Calculated properties

dissociation of adsorbed CH3N(CH)NH into adsorbed CH3N(CH)N and H on Pt(111); r²SCAN+rVV10//rev-vdW-DF2 (remark: not checked against measurements); reaction energy (each species adsorbed separately) 0.17 eV
wurtzite ZnO alloyed with Na and In at 4.17% and 4.17% of the cation sites, respectively, stress-free, Zn44Na2In2O48 SQS supercell, one configuration, monodomain; LDA (remark: the same calculation in r2SCAN+rVV10 missed its lab check); piezoelectric constant d33 14.1 pm/V; piezoelectric constant d31 -6.9 pm/V; piezoelectric constant d15 -14.7 pm/V; piezoelectric constant d33,f of a clamped film (along c) 6.55 pm/V
gas-phase AlH2I fragmenting into AlHI and atomic hydrogen; ωB97M-V//ωB97X-D3(BJ) (remark: not checked against measurements); bond dissociation energy at 0 K 3.54 eV
wurtzite-type Al0.83Sc0.17N with gallium substituted on 16.7% of the cation sites, relaxed lattice parameters and positions (zero stress), one Al32Sc8Ga8N48 SQS, no configurational averaging; r²SCAN+rVV10; lattice constant a 3.188 Å; lattice constant c 5.048 Å
gas-phase GaClBr2 fragmenting into GaClBr and atomic bromine; ωB97M-V//ωB97X-D3(BJ) (remark: not checked against measurements); bond dissociation energy at 0 K 3.43 eV
InGaZnO4 (P2/m, monoclinic), N-Al pair (N_{O}–Al_{Zn}), cations ordered, energetically most favourable configuration at each charge; HSE06 (remark: not checked against measurements); lowest principal value of the elastic dipole (positive if it expands the crystal) (charge 0) -6.5 eV; middle principal value of the elastic dipole (positive if it expands the crystal) (charge 0) -5.8 eV; highest principal value of the elastic dipole (positive if it expands the crystal) (charge 0) -3.2 eV
decomposition of adsorbed cyclo[CH2CH2CH2CHCH] into the adsorbates cyclo[CH2CH2CHCHCH] and H on ScSi(010) terminated by Sc and Si (unit cell with c < a < b); r²SCAN+rVV10//rev-vdW-DF2 (remark: not checked against measurements; the program warned about an electronic state); reaction energy (each species adsorbed separately) -0.24 eV
gas-phase reaction Ti(NHEt)(NMe2)3 → TiH(NMe2)3 + HN=CHMe; CCSD(T)//PBE0-D3(BJ) (remark: not checked against measurements); reaction enthalpy at 298 K 181.5 kJ/mol
the second intermediate in the aqueous cleavage of the Si-Ge bond of Si(GeH3)(OH)2-GeH3 (a cluster model of SiGe) by NH2O⁻, 3 further explicit waters, etchant at 1 mol/L, associative path; at this point: with the bond broken and a new group on the center; B3LYP-D4/C-PCM; Si-Ge distance (bond to the leaving group) 4.361 Å
α-cristobalite SiO2(101) with 4.9 single silanols per nm², reaction O-MoCl4* + BEt3 → O-MoEtCl3* + BEt2Cl (ligand swap with a co-reactant; following O-H* + MoCl5 → O-MoCl4* + HCl; the grafted Mo is bonded to one O of the surface), 1.63 nm² cell; HSE06-D3(BJ)//r²SCAN+rVV10 with a ωB97M-V cluster correction (remark: not checked against measurements); activation barrier (from the adsorbed state) 0.80 eV; transition-state energy (relative to the separated reactants) 0.36 eV; reverse barrier (from the adsorbed products) 0.82 eV; overall barrier (largest rise from any state to a later one, desorption included) 0.80 eV
clean Cu(111) surface, RuO4 adsorbed on a full inhibitor layer of hexanethiol (bound by HexSH → C6H13S* + ½ H2; 6.1 per nm²), A = 1.48 nm² per cell; r²SCAN+rVV10 (remark: the adsorbed precursor has a lower state, perhaps behind a barrier); shortest distance from the molecule's O to an inhibitor's H 2.50 Å; height of the precursor's Ru above the undisturbed layer's top heavy atom 3.1 Å; net Bader charge of the adsorbed molecule -0.39 e
H-covered Si(111), reaction SiHCl(g) + H* → SiH2Cl* (insertion in a surface bond) at a surface Si atom, 1.15 nm² cell; transition-state theory on HSE06-D3(BJ)//r²SCAN+rVV10 with a CCSD(T) cluster correction (remark: not checked against measurements); log10 of the rate of crossing the barrier in s⁻¹ (from the gas at 1 Torr, per free site, 400 °C) 4.6; log10 of the rate of crossing the barrier in s⁻¹ (from the gas at 1 Torr, per free site, 600 °C) 4.0; log10 of the rate of crossing the barrier in s⁻¹ (from the gas at 1 Torr, per free site, 800 °C) 3.6; log10 of the rate of crossing the barrier in s⁻¹ (from the gas at 1 Torr, per free site, 1000 °C) 3.4
amorphous In-Ga-Zn-O (In:Ga:Zn = 2:1:1), In atom (bonded to 6 O; 3.12 Å from the defect) at interstitial H (charge +1; as a hydroxyl; nearest metals Ga at 2.3 Å, Zn at 2.5 Å, In at 2.7 Å, Ga at 2.7 Å and Zn at 2.8 Å); r²SCAN (remark: such values missed their lab check, which had only other elements; a learned potential made the glass); quadrupole coupling C_Q of ¹¹⁵In -178 MHz; field-gradient asymmetry η 0.70
bare Ta(110), reaction aniline → C6H6N* + H* (by C-H scission), 1.23 nm² cell; rev-vdW-DF2//r²SCAN+rVV10 (remark: not checked against measurements); reaction energy (from the separated reactants to the adsorbed products, with the surface annealed) -3.76 eV
Rh(111) with adsorbed CHCO; optB88-vdW//rev-vdW-DF2 (remark: the same calculation in rev-vdW-DF2 missed its lab check); formation energy (against CH4(g), H2O(g) and H2(g)) 2.41 eV
amorphous HfO2 with 6.7×10¹⁴ OH/cm², reaction [C4H9S]* + HfCp(NMe2)3 → NMe2* + [C4H9S]Hf(C5H5)(NMe2)2 (HfCp(NMe2)3 = (cyclopentadienyl)tris(dimethylamido)hafnium) at a full inhibitor layer of butanethiol (bound by BuSH + OH* → C4H9S* + H2O; 3.3 per nm²), less one molecule per cell,, cell footprint 1.19 nm², gas pressure set to 10 Pa; transition-state theory on ωB97M-V//r²SCAN+rVV10 (remark: not checked against measurements; from a constrained structure, not a true saddle; one patch of a glass that a learned potential made; the constraint may raise the top; the products lie above the transition state; with estimated vibrations); log10 of the rate constant of the reaction from the adsorbed state in s⁻¹ (250 °C) 0.5